Calculations on monoclinic Ce1 Se4 Zr1 (space group C2/m, #12) with r2SCAN+rVV10 yield a formation energy of -1.62 eV per atom.
With r2SCAN, we obtain for SrPt2Au4 (space group I4/mmm) a formation energy of -0.41 eV per atom.
As measured, SnF2 (C2/c) has a formation enthalpy of -648.5 kJ/mol (298.15 K). Calculations on monoclinic SnF2 (stannous fluoride) (space group Cc, #9) with r2SCAN+rVV10 yield a formation energy of -2.41 eV per atom.
Calculations on orthorhombic Ba2 O5 Ti2 (space group Pmmm, #47) with r2SCAN+U yield a formation energy of -3.15 eV per atom.
Calculations on Ag5In (space group P-62m) with r2SCAN yield a formation energy of -0.04 eV per atom.
Calculations on monoclinic F3 Li1 Rb1 (space group P21/c, #14) with r2SCAN yield a formation energy of -2.42 eV per atom.
With r2SCAN, we obtain for bloedite (Na2Mg(SO4)2·4H2O) a formation energy of -1.58 eV per atom.
With r2SCAN, we obtain for orthorhombic Cu1 Ir1 La1 (space group Imma, #74) a formation energy of -0.50 eV per atom.
With r2SCAN, we obtain for monoclinic Fe1 Nb2 Si2 (space group C2/m, #12) a formation energy of -0.56 eV per atom.
With r2SCAN+rVV10, we obtain for triclinic C15H13Cl2CoN5S (space group P-1, #2) a formation energy of -0.01 eV per atom.
Calculations on ZnInGaTeSe3 (space group P1) with r2SCAN+rVV10 yield a formation energy of -0.66 eV per atom.
With r2SCAN+rVV10, we obtain for orthorhombic F2 Ge1 O1 (space group Pnna, #52) a formation energy of -2.23 eV per atom.
With r2SCAN, we obtain for monoclinic Ag2 Au1 F6 Ga1 (space group C2/m, #12) a formation energy of -1.79 eV per atom.
Calculations on monoclinic C1 Cr2 Sc1 Si2 Y1 (space group Cm, #8) with r2SCAN yield a formation energy of -0.56 eV per atom.
With r2SCAN, we obtain for monoclinic Am1 Li1 O8 W2 (space group P2/c, #13) a formation energy of -2.60 eV per atom.
Calculations on monoclinic Br6 Ge2 Rb1 Tl1 (space group C2/c, #15) with r2SCAN+rVV10 yield a formation energy of -0.93 eV per atom.
Calculations on orthorhombic Au2 Mg7 Pt2 (space group Imm2, #44) with r2SCAN yield a formation energy of -0.64 eV per atom.
Calculations on monoclinic Au1 Fr1 S3 Si1 (space group C2/m, #12) with r2SCAN+rVV10 yield a formation energy of -0.91 eV per atom.
Calculations on tetragonal Sn1 Ti3 (space group I4/mmm, #139) with r2SCAN yield a formation energy of -0.32 eV per atom.
With r2SCAN, we obtain for hexagonal La1 Ni4 Zn1 (space group P-6m2, #187) a formation energy of -0.29 eV per atom.
With r2SCAN, we obtain for tetragonal Fr1 La1 Nb2 O7 (space group P4/mmm, #123) a formation energy of -3.08 eV per atom.
Calculations on orthorhombic Al6 Mg1 Ru5 (space group Immm, #71) with r2SCAN yield a formation energy of -0.69 eV per atom.
Calculations on K3SrMg2Cl9 (space group P-3m1) with r2SCAN+rVV10 yield a formation energy of -2.36 eV per atom.
With r2SCAN+rVV10, we obtain for monoclinic Br1 Cs5 H4 (space group C2/m, #12) a formation energy of -0.62 eV per atom.
With r2SCAN, we obtain for monoclinic Ga2 Ir1 Zn8 (space group C2/m, #12) a formation energy of -0.09 eV per atom.
With r2SCAN, we obtain for hexagonal B1 Ca3 O3 P1 (space group P63/mmc, #194) a formation energy of -2.60 eV per atom.
Calculations on rhombohedral Au3 Ir3 La8 N1 (space group R-3m, #166) with r2SCAN yield a formation energy of -0.86 eV per atom.
With r2SCAN+rVV10, we obtain for MgSc5Se8 (space group F-43m) a formation energy of -1.83 eV per atom.
Calculations on monoclinic Bi1 K1 Te3 Zn1 (space group P21/m, #11) with r2SCAN+rVV10 yield a formation energy of -0.64 eV per atom.
Calculations on triclinic C22H20N2O8 (space group P-1, #2) with r2SCAN+rVV10 yield a formation energy of -0.29 eV per atom.
Calculations on monoclinic As4 Hf2 Ni4 Ti1 (space group Pm, #6) with r2SCAN yield a formation energy of -0.79 eV per atom.
Calculations on monoclinic Bi1 In1 La4 (space group C2/c, #15) with r2SCAN yield a formation energy of -0.62 eV per atom.